Ca2Ir3As4 (P4mm)
functional: LDA
remark: doubtful
density of states within about 0.2 eV of the Fermi level: 0.404 states/eV per atom

HfTaS2Se2 (P-3m1)
functional: LDA
density of states within about 0.2 eV of the Fermi level: 0.393 states/eV per atom

Nb7Pb (I4/mmm, No. 139)
functional: TASK
density of states within about 0.2 eV of the Fermi level: 1.065 states/eV per atom

Rb2KAs (P63/mmc, No. 194), biaxially strained by +1% in the (0001) plane, cell otherwise fixed
functional: PBEsol
density of states within about 0.2 eV of the Fermi level: 0.669 states/eV per atom
energy relative to the unstrained cell: 0.749 meV/atom
mean in-plane stress, positive in tension: 0.320 GPa

TaFeNi2 (P4/mmm, No. 123)
functional: r2SCAN
density of states within about 0.2 eV of the Fermi level: 0.465 states/eV per atom
mean Fermi velocity: 2.513 10⁵ m/s
spin polarisation near the Fermi level: -89.92 %
elastic constant C44: 143.7 GPa
largest spin moment on one atom: 1.513 μB

β-Nb2C, ε = -3% along [11-20], all other strain components zero
functional: PBEsol
density of states within about 0.2 eV of the Fermi level: 0.437 states/eV per atom
energy relative to the unstrained cell: 17.79 meV/atom
uniaxial stress, positive in tension: -13.70 GPa

AgCu5Sn2 (Pmm2)
functional: r2SCAN
density of states within about 0.2 eV of the Fermi level: 0.239 states/eV per atom

BaPdF5 (Immm), -0.5% biaxial strain in the (001) plane
functional: PBEsol
density of states within about 0.2 eV of the Fermi level: 0.085 states/eV per atom
energy relative to the unstrained cell: 0.553 meV/atom
mean in-plane stress, positive in tension: -0.860 GPa

HfTiV2N4 (Pmm2), +0.8% uniaxial strain along [001]
functional: PBEsol
density of states within about 0.2 eV of the Fermi level: 0.608 states/eV per atom
energy relative to the unstrained cell: 0.739 meV/atom
uniaxial stress, positive in tension: 3.301 GPa

Au2SnSb (P4/mmm, No. 123), +0.8% [110] uniaxial strain
functional: HSE06
density of states within about 0.2 eV of the Fermi level: 0.385 states/eV per atom
mean Fermi velocity: 12.61 10⁵ m/s

Hf2Ge (I4/mcm), +1.5% uniaxial strain along [001]
functional: PBEsol
remark: doubtful
density of states within about 0.2 eV of the Fermi level: 0.410 states/eV per atom

CoNi2Ge (P4/mmm)
functional: LDA
density of states within about 0.2 eV of the Fermi level: 1.089 states/eV per atom
mean Fermi velocity: 1.624 10⁵ m/s
spin polarisation near the Fermi level: -22.73 %
shear modulus (Hill average): 112.5 GPa
Young's modulus (Hill average): 292.4 GPa
elastic constant C11: 349.1 GPa

FeNiAl2 (P4/mmm, No. 123)
functional: r2SCAN-L
density of states within about 0.2 eV of the Fermi level: 0.525 states/eV per atom
mean Fermi velocity: 3.186 10⁵ m/s

TiZrCN (R3m, No. 160), ε = -2.4% along [1-100], all other strain components zero
functional: r2SCAN
density of states within about 0.2 eV of the Fermi level: 0.287 states/eV per atom
mean Fermi velocity: 6.910 10⁵ m/s
energy relative to the unstrained cell: 10.59 meV/atom
uniaxial stress, positive in tension: -12.68 GPa

MnFe6 (C2/m, No. 12)
functional: r2SCAN
remark: not the ground state; doubtful: it relaxed to a cell whose proportions differ from the given one's by over 8%
density of states within about 0.2 eV of the Fermi level: 0.750 states/eV per atom
spin polarisation near the Fermi level: -63.23 %
largest spin moment on one atom: 3.501 μB

Sb2Au2Sn (P3m1, No. 156)
functional: PBEsol+D3(BJ)
density of states within about 0.2 eV of the Fermi level: 0.472 states/eV per atom

V2MoSn (Ama2, No. 40)
functional: LDA
density of states within about 0.2 eV of the Fermi level: 0.689 states/eV per atom

SiTe (P63mc, No. 186)
functional: LDA
density of states within about 0.2 eV of the Fermi level: 0.490 states/eV per atom
mean Fermi velocity: 3.524 10⁵ m/s
energy relative to the Cmc21 structure: 374.4 meV/atom

EuZnIn (Imm2), +1.6% biaxial strain in the (001) plane, other dimensions held
functional: r2SCAN
density of states within about 0.2 eV of the Fermi level: 0.983 states/eV per atom
spin polarisation near the Fermi level: 71.92 %
largest spin moment on one atom: 6.970 μB
energy relative to the unstrained cell: 4.092 meV/atom
mean in-plane stress, positive in tension: 1.606 GPa

BaSrNi2Zn2Ge4 (C222, No. 21)
functional: r2SCAN
density of states within about 0.2 eV of the Fermi level: 0.471 states/eV per atom

Pd3Al (Cmmm), on the lattice of Ni3Al
functional: HSE06
density of states within about 0.2 eV of the Fermi level: 0.252 states/eV per atom

Au5Zn4Pb (P4/mmm), on the lattice of Au5Zn4Ge
functional: vdW-DF3-opt2
density of states within about 0.2 eV of the Fermi level: 0.264 states/eV per atom

NaIn2TiCl6 (R-3, No. 148)
functional: r2SCAN
density of states within about 0.2 eV of the Fermi level: 0.510 states/eV per atom
spin polarisation near the Fermi level: 100 %
largest spin moment on one atom: 0.905 μB

V3CuN (Pm-3m, No. 221)
functional: LDA
density of states within about 0.2 eV of the Fermi level: 0.984 states/eV per atom
shear modulus (Hill average): 102.1 GPa
Young's modulus (Hill average): 269.9 GPa
elastic constant C11: 440.8 GPa
elastic constant C12: 158.0 GPa
elastic constant C44: 81.91 GPa